Calculations on Sr₈N₄O(001) (F4̄3m) (10.8 Å slab) with DFT (LDA) yield a calculated band gap of 0.00 eV.
With HISS, we obtain for Sr₆Ga₉Al₁₃Zn₂ (C222) (two widely spaced dopants) (remark: doubtful: it includes the strain energy of another functional's geometry) an interaction energy of the pair (negative for attraction) of 0.085 eV.
With DFT-HSE06, we obtain for neutral As_Nb (site 2 of 2) in Nb₄AlC₂As (P6̄m2) (32-atom supercell, referenced to the pure elements) (remark: doubtful: it includes the strain energy of another functional's geometry) a formation energy of 4.45 eV.
Calculations on neutral V_Ga (site 6 of 6) in Ga₆AlSb₇ (Cm) (42-atom host supercell) with DFT (LDA) (remark: doubtful: the moment doesn't fit the electron count, so bands are partly filled on this k-mesh) yield a net spin moment of the cell of 0.832 μB and a largest spin moment on one atom of 0.156 μB.
Calculations on Pb₂HgSnTe₂Se₂ (P2/m) with r2SCAN-L (remark: doubtful: it includes the strain energy of another functional's geometry) yield an energy of mixing from Pb2HgSnTe4 and Pb2HgSnSe4 in the P2/m structure of 7.843 meV/atom.
Calculations on a neutral Sb vacancy (next to 8 Cs and 3 Rb) in Cs4RbKSb2 (P-6m2) (32-atom cell) with DFT-r2SCAN (remark: doubtful: the moment doesn't fit the electron count, so bands are partly filled on this k-mesh) yield a net spin moment of the cell of 0.750 μB and a largest spin moment on one atom of 0.011 μB.
With DFT-HSE06, we obtain for a (001)-oriented slab of NbNi₃ (ca. 14 Å thick) a work function of 4.25 eV.
Calculations on Y₄AlCl₅ (C2/m) with DFT-r2SCAN yield a formation energy of -1.81 eV per atom.